crystal; case; method; remark; metastable ε(+1/0) − Ev [eV]
monoclinic gallium oxide; Be–N complex (Be_Ga–N_O); r2SCAN; Be_Ga–N_O(+1) is lower with its parts further apart; 1.19